Calculated properties

Au5SiSb in P4/mmm by DFT-r2SCAN → mean Bader charge (Au) -0.30 e, mean Bader charge (Si) 0.94 e, mean Bader charge (Sb) 0.58 e